Computed values

With r2SCAN meta-GGA, we obtain for SnP4 (P21/c) an average atomic basin volume of tin from Bader analysis of 24.5 Å³ and an average atomic basin volume of phosphorus from Bader analysis of 21.8 Å³.

Calculations on CsCu₂Br₃ (Cmcm, No. 63) with r2SCAN+rVV10 yield an average atomic basin volume of cesium from Bader analysis of 37.5 Å³, an average atomic basin volume of copper from Bader analysis of 14.0 Å³ and an average atomic basin volume of bromine from Bader analysis of 33.9 Å³.

With r2SCAN+rVV10, we obtain for CsLi₂YI₆ (P1, No. 1) an average atomic basin volume of cesium from Bader analysis of 41.3 Å³, an average atomic basin volume of lithium from Bader analysis of 4.3 Å³, an average atomic basin volume of yttrium from Bader analysis of 16.1 Å³ and an average atomic basin volume of iodine from Bader analysis of 55.5 Å³.

Calculations on Sr₆Au(CN₂)₂N₃ (P2₁2₁2, No. 18) with r2SCAN meta-GGA yield an average atomic basin volume of strontium from Bader analysis of 18.4 Å³, an average atomic basin volume of gold from Bader analysis of 29.2 Å³, an average atomic basin volume of carbon from Bader analysis of 6.3 Å³ and an average atomic basin volume of nitrogen from Bader analysis of 18.8 Å³.

Calculations on Au3Zn5 (Cmmm) with r2SCAN meta-GGA yield an average atomic basin volume of gold from Bader analysis of 20.3 Å³ and an average atomic basin volume of zinc from Bader analysis of 12.3 Å³.

Calculations on ScHfV₂O₆ (P1, No. 1) with r2SCAN+U yield an average atomic basin volume of scandium from Bader analysis of 8.5 Å³, an average atomic basin volume of hafnium from Bader analysis of 10.2 Å³, an average atomic basin volume of vanadium from Bader analysis of 8.9 Å³ and an average atomic basin volume of oxygen from Bader analysis of 12.7 Å³.

Calculations on CaAg₃Au₂ (C2/m, No. 12) with r2SCAN meta-GGA yield an average atomic basin volume of calcium from Bader analysis of 13.8 Å³, an average atomic basin volume of silver from Bader analysis of 18.6 Å³ and an average atomic basin volume of gold from Bader analysis of 25.2 Å³.

Calculations on CaAgAuIn (F4̄3m, No. 216) with r2SCAN meta-GGA yield an average atomic basin volume of calcium from Bader analysis of 12.8 Å³, an average atomic basin volume of silver from Bader analysis of 22.9 Å³, an average atomic basin volume of gold from Bader analysis of 27.5 Å³ and an average atomic basin volume of indium from Bader analysis of 21.9 Å³.